Simulation summary

PBE+D3(BJ) run on ordered W₀.₂Mo₀.₈S₂ (space group No. 8), +3% (100) biaxial strain finished: calculated energy gap = 0.80 eV [observed: W0.2Mo0.8S2 (alloy): optical gap 1.82 eV (band-gap emission energy, mechanically exfoliated monolayer, photoluminescence)]
PBE run on CuAl2-type NiTa₂ (space group No. 140) finished: near-Fermi-level density of states (DOS, window half-width ≈ 0.2 eV) = 0.971 states/eV per atom
PET-MAD-S 1.6 (machine-learned potential) run on MgSeSnTe (space group No. 156) finished: bulk modulus B = 30 GPa
PBEsol run on Cu₃HfNaSe₄ (space group No. 215) finished: formation energy = -0.64 eV atom⁻¹
PET-OMat-S (machine-learned potential) run on ordered GaP₀.₂₅As₀.₇₅ (space group No. 38) (remark: without LO-TO splitting) finished: highest optical phonon frequency at Γ = 323 cm⁻¹
r2SCAN+rVV10 run on W2Ti2Se7Te (space group P3m1) finished: near-Fermi-level density of states (DOS, window half-width ≈ 0.4 eV) = 0.331 states/eV per atom
PET-OMAD-S+D3(BJ) (machine-learned potential) run on AsTaO4 (space group Cmmm), at 1.5 GPa finished: average volume per atom = 11.8 Å³/atom
PBEsol run on half-Heusler AsNiV finished: near-Fermi-level density of states (DOS, window half-width ≈ 0.2 eV) = 0.925 states/eV per atom, average Fermi velocity = 1.511 10⁵ m/s, spin polarisation in the vicinity of the Fermi level = 70.53 %, shear modulus (VRH average) = 41.91 GPa, aggregate Young's modulus Y (VRH) = 115.5 GPa, elastic stiffness constant C11 = 202.5 GPa